DFT results

BaBi$_{2}$O$_{4}$ (C2/m) by r²SCAN → mean discharge potential against lithium with a lower cut-off of 1.5 V 1.76 V, gravimetric Li capacity (1.5 V lower cut-off) 260 mAh/g, volume change on Li uptake down to 1.5 V 24 %, theoretical Bi redox share of the capacity, assuming full reduction 100 %
AlB₂BiO₆ (R3̄, no. 148) by r²SCAN → mean discharge potential against lithium with a lower cut-off of 1.5 V 2.51 V, gravimetric Li capacity (1.5 V lower cut-off) 227 mAh/g, volume change on Li uptake down to 1.5 V 23 %, theoretical Bi redox share of the capacity, assuming full reduction 100 %
BiScO4 (P2/c) by r²SCAN → mean discharge potential against lithium with a lower cut-off of 1.5 V 2.39 V, gravimetric Li capacity (1.5 V lower cut-off) 421 mAh/g, volume change on Li uptake down to 1.5 V 65 %, theoretical Bi redox share of the capacity, assuming full reduction 100 %